Simulation summary

We ran rev-vdW-DF2//r²SCAN+rVV10 on the reaction Sb (adatom) + As (top layer) → Sb (top layer) + As (adatom) (incorporation of an adatom) on clean AlAs (110) (periodic surface cell, 1.36 nm²) (remark: not checked against measurements) and found that its incorporation energy (negative if favorable) is 0.52 eV. We ran HSE06 on r²SCAN geometries on an In atom (neighbours O at 2.02, 2.13, 2.17, 2.26 and 2.31 Å; H at 1.92 Å; nearest metal Ga at 3.10 Å; 1.92 Å from the defect) at an O vacancy holding one H (charge +1; as H on metal; the missing O was bonded to 3 In and 1 Zn; nearest metals In at 2.1 Å, In at 2.3 Å, Zn at 2.3 Å, In at 2.4 Å and Zn at 3.2 Å) in amorphous multicomponent oxide with In, Ga and Zn cations in a mole ratio of 4:2:3 (remark: such values missed their lab check, which had only other elements; a learned potential made the glass) and found that its C_Q(¹¹⁵In) is 247 MHz and its quadrupolar asymmetry parameter ηQ is 0.77. We ran B2GP-PLYP-D3(BJ)//ωB97X-D3(BJ) on gaseous Si(O)HMe (name: hydrido(methyl)oxosilicon) (remark: not checked against measurements) and found that its vertical ionization energy is 10.39 eV, its adiabatic electron affinity (AEA) is 0.47 eV and its vertical detachment energy of the anion is 1.33 eV. When the reaction [C4H9S]* + Ru(tmm)(CO)3 → [C4H9S]Ru(tmm)(CO)2* + CO (Ru(tmm)(CO)3 = tricarbonyl(trimethylenemethane)ruthenium) at a full inhibitor layer of butanethiol (bound by BuSH + OH* → C4H9S* + H2O; 2.7 per nm²) on a-TiO2 slab with 4.1 surface OH per nm² (simulation cell cross-section 1.46 nm²) is calculated with r²SCAN+rVV10 (remark: not checked against measurements; one patch of a glass that a learned potential made), the E(adsorbed products) − E(separated reactants) is 0.38 eV and the reaction energy between isolated reactants and isolated products is 0.34 eV. When tetragonal P42/nmc Hf0.5Zr0.5O2 with Gd substituting 6.25% of the cation sites and charge-compensating vacancies on 1.56% of the O sites (on a (111) polar-phase template at +3% epitaxial strain, in its own energetically favored orientation, one Hf15Zr15Gd2O63 quasirandom configuration) is calculated with r²SCAN+rVV10 (remark: not checked against measurements; the tetragonal cell is distorted, and is tetragonal only on average), the tr(ε∞)/3 is 4.81. We ran ωB97M-V//r²SCAN+rVV10 on AlCl3 adsorbed at the bare (110) facet of In0.5Ga0.5As (0.69 intact molecules per nm²) (remark: the same calculation in r2SCAN+rVV10 missed its lab check; the alloy is an ordered stand-in) and found that its adsorption energy per half Al2Cl6 molecule consumed, free Al2Cl6 as reference is -1.55 eV. We ran LAK on r²SCAN geometries on a Zn atom (neighbours O at 1.85, 2.02 and 2.07 Å; H at 1.67 Å; nearest metal Ga at 2.75 Å; 1.67 Å from the defect) at interstitial H (charge 0; as H on metal; nearest metals Zn at 1.7 Å, Zn at 1.8 Å, Zn at 3.1 Å, Zn at 3.3 Å and Ga at 3.3 Å) in a-Ga-Zn-O (cation ratio Ga:Zn = 1:5) (remark: a learned potential made the glass; the structure isn't a minimum in HSE06; this form is never the stable one in HSE06) and found that its l = 0 component of the spin population in the atom's PAW augmentation sphere is 0.002 electrons, its α minus β p-electron population in the atom's PAW sphere is 0.012 electrons and its net spin of d character in the atom's projector augmented-wave sphere is 0.036 electrons. We ran transition-state theory with Eckart tunneling on ωB97M-V//ωB97X-D3(BJ) on the formation of MoOF3 and CH3F from MoOF4 and CH3 via gas-phase abstraction (remark: not checked against measurements) and found that its log10 of the high-pressure-limit rate constant (cm³ molecule⁻¹ s⁻¹) at 100 °C is -18.2, its log10 of the high-pressure-limit rate constant (cm³ molecule⁻¹ s⁻¹) at 200 °C is -16.9, its log10 of the high-pressure-limit rate constant (cm³ molecule⁻¹ s⁻¹) at 300 °C is -16.1 and its log10 of the high-pressure-limit rate constant (cm³ molecule⁻¹ s⁻¹) at 400 °C is -15.5. We ran DD-r²SCAN on the vacancy–Pt complex (Va_Si–Pt_Si) in Si (silicon) (energetically preferred configuration in each charge state) and found that its lowest diagonal component of the elastic dipole tensor in its principal axes, for charge state -2 and a Fermi level at the valence band edge (positive if it swells the crystal) is -39.5 eV, its middle of the three eigenvalues of the elastic dipole P, charge state q = -2, Fermi level pinned at the VBM, P > 0 for expansion is -17.6 eV and its largest elastic dipole eigenvalue at charge -2, Fermi energy at the valence-band maximum (positive if the lattice expands) is -17.6 eV. When CHF3(ads) on clean Ir(111) (0.98 intact molecules per nm²) is calculated with r²SCAN+rVV10, the shortest nonbonded F···Ir distance between adsorbate F and surface Ir is 3.17 Å, the largest-magnitude change in C-F bond length on adsorption (signed) is -0.005 Å and the largest-magnitude change in C-H bond length on adsorption (signed) is 0.003 Å. We ran PBEsol on HSE06 geometries on the H–As complex (H_i–As_Si) in 4H-silicon carbide (4H polytype, charge +1, spin 1/2, on the quasi-cubic site of Si, about Cs symmetry, nucleus: Si with 4 C at 1.87 Å and 1 H at 1.94 Å, 3.26 Å from the atom with the most spin) (remark: this charge is never the stable one) and found that its spin-up minus spin-down electron count in the atom's Voronoi cell is 0.022 electrons. We ran B2GP-PLYP-D3(BJ)//ωB97X-D3(BJ) on the gas-phase dissociative electron attachment e⁻ + NHiPr → NiPr⁻ + H (parent molecule: isopropylaminyl radical) (remark: not checked against measurements) and found that its thermodynamic threshold (T = 0 K) is 3.32 eV. When the aqueous cleavage of the Si-N bond of Si(NHSiH3)F2-NHSiH3 (a cluster model of silicon nitride) by OH⁻ (3 further explicit waters, etchant at 1 mol/L, an alternative to the lowest path found, associative path) is calculated with LC-ωPBE-D3(BJ)/SMD//B3LYP-D4 (remark: this method missed its lab check; ωB97M-V's Si-N barriers are far below those from measured etch rates), the ΔG‡ at 25 °C (maximum rise in G from the reactants or any prior minimum) is 54.8 kJ mol⁻¹. When the reaction Si-O + NH3 → Si-NH2 + H-O of one molecule with one Si-O bond in Si32C16O48H32 model of organosilicate glass (SiCOH) in which one bridge in four is CH2 (one bond chosen as representative, 1.62 Å long, coordination 4 O at the attacked Si and 2 Si at the leaving O, angle at that O 136°) is calculated with r²SCAN+rVV10 (remark: this method missed its lab check on reaction energies; the glass is a bond-switching model), the reaction energy relative to the gas-phase molecule and the pristine glass (negative = exothermic) is 1.18 eV. We ran DFT (r2SCAN) on O vacancy in amorphous In–Ga–O with a cation ratio In:Ga of 1:1 (mean for oxygen sites bound to 3 Ga) (remark: a learned potential made the glass; not checked against measurements) and found that its relative site energy versus the average O site (q = +2) is 0.16 eV. We ran r²SCAN+rVV10//rev-vdW-DF2 on the reaction TiCpCl3* → TiCpCl2* + Cl* on Si-terminated C54-TiSi2(111) (remark: the same calculation in rev-vdW-DF2 missed its lab check) and found that its forward activation barrier from the adsorbed reactant is 0.43 eV and its apparent activation energy relative to the gas-phase reactant is -0.17 eV.